r²SCAN+rVV10 gives the polar Pca2₁ phase of Hf0.5Zr0.5O2 with 12.5 cat.% Sc and 12.5 cat.% Nb (zero stress, single Hf12Zr12Sc4Nb4O64 SQS, lowest-energy unconstrained switching path found, 32 f.u. reversed) (remark: not checked against measurements) a ferroelectric switching energy barrier of 48.6 meV per formula unit.

transition-state theory on ωB97M-V//r²SCAN+rVV10 predicts that the reaction Mo(PhEt)2 → Mo(PhEt)* + PhEt (Mo(PhEt)2 = bis(ethylbenzene)molybdenum) on methylated amorphous SiO2 (a model of SiOCH), with 2.8 Si-CH3 and 1.4 OH per nm² (1.45 nm² cell, gas at 10 Pa) (remark: r2SCAN+rVV10 missed its lab check on sticking probabilities; a higher saddle may lie on the way; a lower path may exist; an approximate top, which may be no true saddle; one patch of a glass that a learned potential made; the saddle covers only part of the step; the saddle may be that of another motion; the slab may have a lower form; with estimated vibrations) has a lg(k/s⁻¹) for the reaction starting from the adsorbed state, 250 °C of -9.2.

DD-PBE0 predicts that a-In-Zn-O (In:Zn = 5:1) containing an H_i defect (EF at the CBM, referenced to ½H2) (remark: a learned potential made the glass; not checked against measurements; some of its traps are shallow in r2SCAN, and may ionise in a larger cell) has a formation energy spread (1σ) over sites at charge -1 of 0.47 eV.

rev-vdW-DF2 gives SnCl4 adsorbed on bare Cu(111) (coverage 1.14 per nm², reacted: split into SnCl2 (on Cu) and 2 × Cl (on Cu), 2 Sn-Cl bonds opened) a d_min(Sn_ads-Cu_surf) of 2.72 angstrom.

B2GP-PLYP-D3(BJ)//ωB97X-D3(BJ) gives gaseous AlCl2(AsH3) (name: (arsine)dichloroaluminium) (remark: not checked against measurements) a vertical ionization energy of 7.43 eV, an adiabatic IP of 6.27 eV, a vertical electron affinity of 1.09 eV, an AEA (anion consists of loosely bound fragments) of 1.95 eV and a vertical detachment energy of the anion (weakly bound fragments) of 2.80 eV.

scalar-relativistic ωB97M-V predicts that an isolated neutral Kr–Ag atom pair (lowest state found, E(AB) − E(A) − E(B)) (remark: not checked against measurements) has an interaction energy at a separation of 0.3 Å of 10187.5 eV, an interaction energy at a separation of 0.35 Å of 6895.7 eV, an interaction energy at a separation of 0.4 Å of 4898.5 eV, an interaction energy at a separation of 0.45 Å of 3452.3 eV, an interaction energy at a separation of 0.5 Å of 2479.4 eV and an interaction energy at a separation of 0.6 Å of 1390.6 eV.

PBE0-D3(BJ)//ωB97X-D3(BJ) gives the gas-phase dissociation SnMeI2 → SnMeI + I (remark: not checked against measurements) a BDE(0 K) of 1.56 eV.

r²SCAN+rVV10//rev-vdW-DF2 predicts that an adlayer of MoCp on Mo(321) (1.67 nm² cell) (remark: not checked against measurements; at best metastable in rev-vdW-DF2; a forced packing, past saturation) has a mean energy of formation per adsorbate from Mo(s), CH4(g) and H2(g) at 5.4 per nm² of 6.59 eV.

r²SCAN+rVV10 predicts that a C atom (bonded to 3 F and C) of intact adsorbed CF3COOH on Si(100)-p(2×2) (clean, buckled dimers) (at a coverage of 0.85/nm²) (remark: at best metastable, as a reacted form is lower) has a length of the C–F bond of 1.34 angstrom, a C–C bond length of 1.53 angstrom and a vertical offset Δz from the highest non-H atom of the pre-adsorption surface of 2.5 angstrom.

r²SCAN-D4//ωB97X-D3(BJ) gives the gas-phase dissociative ionization e⁻ + SiH3(OH) → SiH3⁺ + OH + 2 e⁻ (remark: not checked against measurements) a thermochemical threshold at 0 K of 13.32 eV.

r²SCAN with HSE06 band edges + a polaron self-interaction correction predicts that interstitial Mg in HfO2 (space group Pca21) (remark: the carriers may be the host's own; a lower state may be missing; a charge may not be stable) has a zero-phonon energy for hole capture at a centre of charge +1 of 4.86 eV, a lattice relaxation energy for hole capture by the +1 charge state of 1.29 eV, a mean phonon energy Eph for capture of a hole by the +1 charge state of 56 meV, a S (Huang–Rhys, lower bound) for h⁺ capture at q = +1 of 23.2, a ΔEb (classical, nonradiative hole capture, q = +1) of 2.46 eV and a free-to-bound emission linewidth at 300 K (hole capture in charge state +1) of 0.71 eV.

r2SCAN predicts that an O atom (bonded to 1 Ga and 3 Zn; 2.68 Å from the defect) at an O vacancy (charge 0; the missing O was bonded to 1 Ga and 2 Zn; nearest metals Zn at 1.4 Å, Ga at 1.5 Å, Zn at 2.2 Å, Ga at 3.2 Å and Ga at 3.5 Å) in Ga-Zn-O in the amorphous phase (Ga:Zn at. ratio 1:2) (remark: such values missed their lab check; a learned potential made the glass) has a C_Q(¹⁷O) of 2.50 MHz and a η (EFG) of 0.37.

RPBE-D3(0) on r²SCAN+rVV10 geometries predicts that the Cl2 + holey h-BN system (one molecule on a free-standing single layer, six atoms of one ring removed, 6 rim atoms bearing one H apiece) (remark: r2SCAN+rVV10 missed its lab check on the few such cases measured; bonds of the sheet break open; the molecule pulls one of the sheet's atoms from its place; HCl comes free of the sheet; one such state, which may not be the lowest) has an energy relative to the free gas (dissociated) of -2.53 eV.

ωB97M-V/SMD//B3LYP-D4 predicts that aqueous silicon–silicon bond oxidation in the SiH(SiH3)(OH)–SiH3 cluster model of Si with peracetic acid as the oxidizer (stepwise oxidation mechanism, 3 additional explicit waters, etchant concentration 1 mol/L) (remark: this method missed its lab check) has an electronic energy of the reactant complex relative to the isolated reactants of -40.0 kJ/mol, a relative electronic energy of TS1 (Si–O formation and 2 H transfers, separated reactants taken as zero) of 13.4 kJ/mol, an electronic energy ΔE of the addition intermediate referenced to the free reactants of 5.5 kJ/mol, an electronic energy of the second transition state relative to the separated reactants (Si-O forms, Si-Si breaks and O-O breaks) of 22.7 kJ/mol and a ΔE_elec of the product complex vs. separated reactants of -575.5 kJ/mol.

rev-vdW-DF2//r²SCAN+rVV10 predicts that the reaction [CH3O]* + Ru(tmm)(CO)3 → [CH3O]Ru(tmm)(CO)2* + CO (Ru(tmm)(CO)3 = tricarbonyl(trimethylenemethane)ruthenium) at a full inhibitor layer of trimethoxy(propyl)silane (bound by Si(nPr)(OMe)3 → SiC5H13O2* + CH3O*; 1.7 per nm²), less one molecule per cell, on TiN (100), bare (lateral cell area: 1.78 nm²) (remark: not checked against measurements; a spectator ligand has slipped on or left its metal; from a constrained structure, not a true saddle) has a transition-state level, with the zero of energy at the separated reactants of 0.67 eV and a barrier height measured from the adsorbed state of 1.84 eV.

r²SCAN ΔSCF on r²SCAN+rVV10 geometries gives a surface Si atom (bonded to 4 N; 3.2 Å below the surface's top heavy atom; one of 6 alike) of β-Si3N4(10-10) with 4.5 NH2 and 4.5 NH per nm² (remark: its lab check passed, but had no case like this) a Si 2p3/2 core ionization energy (vacuum-level reference, calibrated using one measured peak) of 105.54 eV.

RPBE//rev-vdW-DF2 gives Mo–I bond cleavage in adsorbed MoI, leaving Mo* and I*, on tetragonal MoSi2(112) with Si termination (remark: this method puts whole depositions too far uphill) an energy of reaction with all species adsorbed separately of 0.73 eV.

r²SCAN+rVV10//rev-vdW-DF2 predicts that *Rh(CO) → *Rh + *CO on Rh(111) (remark: this method puts whole depositions too far uphill; the slab's lower magnetic state isn't used) has an energy of reaction with all species adsorbed separately of 0.17 eV.

harmonic transition-state theory on r²SCAN+rVV10//rev-vdW-DF2 gives SiCl2F2* dissociation to SiClF2* + Cl* on Ni-terminated δ-Ni2Si(100) (cell axes ordered b < a < c) (remark: the same calculation in rev-vdW-DF2 missed its lab check on barriers) a log10 k_fwd (s⁻¹) at 200 °C of 9.3, a log10 k_fwd (s⁻¹) at 300 °C of 9.9, a log10 k_fwd (s⁻¹) at 400 °C of 10.2, a log₁₀(k_−1/s⁻¹), reverse step, per site with θ = 1 for each reacting adsorbate, T = 300 °C of 0.1 and a log10 of the probability of reaction per surface impingement from the gas at 300 °C of 0.0.

ωB97M-V//ωB97X-D3(BJ) predicts that the gas-phase dissociative electron attachment e⁻ + MgCpH → MgH⁻ + Cp (remark: not checked against measurements) has a thermochemical threshold at 0 K of 2.87 eV.

r2SCAN predicts that an O atom (bonded to 4 In; 3.94 Å from the defect) at an O vacancy holding two H (charge 0; as two H on metals; the missing O was bonded to 2 In, 1 Ga and 1 Zn; nearest metals Zn at 1.9 Å, Ga at 2.1 Å, In at 2.5 Å, In at 3.1 Å and In at 3.6 Å) in a-InGaZnO (In:Ga:Zn = 3:2:1) (remark: not checked against measurements; a learned potential made the glass; with the core hole its sign may differ) has an O 1s XPS binding energy shift (initial-state approximation) referenced to the mean of all O sites in the defect-free film of -0.23 eV and an O 1s binding energy shift in the initial-state approximation, relative to the same atom without the defect of 0.08 eV.

HSE06 predicts that H interstitial in low-density amorphous InGaZnO4 (5.53 g/cm³) (mean over 6 sites with 2 In around the site, Fermi level at the conduction band minimum, against ½H2) (remark: a learned potential made the glass; not checked against measurements) has a formation energy in charge state -1 (hydride configurations only for charge -1) of 0.75 eV.

r²SCAN+rVV10 gives one Br atom on free-standing graphene with a six-atom hole (one ring) whose 6 rim atoms are replaced by O (at the transition state for passing through) a total magnetization of 0.91 Bohr magnetons.

r²SCAN on r²SCAN+rVV10 geometries predicts that a C atom (bonded to 3 H and C; one of 4 alike) of gaseous isopropoxodimethylaluminium dimer ([AlMe2(OiPr)]2) (gas phase, single molecule) has a net Bader charge of the carbon atom in the ground state of 0.04 e and a q_Bader(C) with the core hole (hole charge included) of -1.11 e.

scalar-relativistic Hartree-Fock predicts that an isolated neutral Se–W atom pair (lowest state found, head-on (180° c.m. scattering), c.m. energies) (remark: not checked against measurements) has a classical turning point at 1000 eV of 0.674 angstrom and a classical turning point at 3000 eV of 0.4989 angstrom.

r²SCAN + Boltzmann transport gives Mo/Si-terminated A15 Mo3Si(100) with 8.4 O atoms per nm², deposited at random and annealed (configurational average (2 samples), supercell area A = 95 Å²) (remark: this method missed its lab check on pure metals) a fraction of drift momentum lost in surface scattering, 1 - p (0 if specular) of 0.685, a Δρ·d per surface, thick-film limit, averaged over current directions of 13.66 μΩ cm nm, a thick-film resistivity increase times thickness per surface for current along the lower-resistivity of two perpendicular in-plane axes of 12.88 μΩ cm nm and a surface-scattering resistivity contribution times thickness, per surface of a thick film, with current along the more resistive of two perpendicular in-plane directions of 14.47 μΩ cm nm.

PBEsol predicts that randomly placed interstitial N atoms in NiAl (space group Pm-3m) (6.1 per 100 lattice sites) has a smallest nearest-neighbour separation between nitrogen atoms of 2.68 angstrom, a minimum N–Al nearest-neighbor distance of 1.87 angstrom, a minimum N–Ni nearest-neighbor distance of 1.85 angstrom, a smallest nearest-neighbour separation between aluminum atoms of 2.70 angstrom, a minimum Al–Ni nearest-neighbor distance of 2.26 angstrom and a smallest nearest-neighbour separation between nickel atoms of 2.34 angstrom.

a collision-limit estimate on ωB97M(2)//PBE0-D3(BJ) gives the gas-phase reaction Ge(NHtBu)4 → Ge(NHtBu)3 + NHtBu (remark: not checked against measurements) a log10 of the upper-bound first-order rate constant (s⁻¹) in the high-pressure limit at 200 °C of -15.1, a log10 of the upper-bound first-order rate constant (s⁻¹) in the high-pressure limit at 300 °C of -8.8 and a log10 of the upper-bound first-order rate constant (s⁻¹) in the high-pressure limit at 400 °C of -4.4.

LC-ωPBE-D3(BJ)/SMD//B3LYP-D4 gives the aqueous cleavage of the Sn-O bond of Sn(OH)3-OIn(OH)2(H2O) (a cluster model of an oxide of In, Ga, Zn or Sn, such as IGZO or ITO) by oxalic acid (3 further explicit waters, etchant at 1 mol/L, a path on which the metal first binds the new group) (remark: this method missed its lab check; the change with temperature is unreliable; the metal has fewer neighbors than in many solids, so may react far more easily than its film; the metal may hold too few waters; ωB97M-V's barriers on metals are below measured ones; forms with a further bridge, which can be much lower, were left out) a common logarithm of the transition-state theory (TST) rate per bond per second in 1 molar etchant at 80 °C of 2.4.

ωB97M-V//ωB97X-D3(BJ) predicts that the gas-phase ligand exchange Rh(CH2CHCH2)3 + BH3 → RhH(CH2CHCH2)2 + BH2CH2CHCH2 (remark: not checked against measurements) has a 298 K reaction enthalpy of 3.9 kJ/mol, a Gibbs free energy of reaction at 100 °C and 1 bar of -14.2 kJ/mol, a Gibbs free energy of reaction at 200 °C and 1 bar of -18.9 kJ/mol, a Gibbs free energy of reaction at 300 °C and 1 bar of -23.4 kJ/mol and a Gibbs free energy of reaction at 400 °C and 1 bar of -27.9 kJ/mol.

LDA gives HfO2 (Pca2₁) doped with Ti at 6.25% of the cation sublattice (zero stress, single Hf30Ti2O64 SQS cell, homogeneous polarization switching with polar and spacer layers interchanged) (remark: not checked against measurements) a ferroelectric switching energy barrier of 113.5 meV per formula unit, a relative energy of the reversed state (initial state = 0, dopants not redistributed) of 0.0 meV per formula unit and a c-axis spontaneous polarization, half the polarization change on switching of 57.5 μC/cm².

rev-vdW-DF2//r²SCAN+rVV10 predicts that the reaction Sn(HCOO)* + F* + HCOOH(g) → Sn(HCOO)2* + HF(g) at a top Sn atom (originally bonded to 5 O and 1 F) on rutile SnO2(110) fluorinated to a coverage of 9.3 F atoms/nm² (lateral cell area of 1.29 nm²) (remark: not checked against measurements; a state may be metastable; sensitive to the slab's thickness) has a reaction energy of the ligand's uptake of 0.82 eV.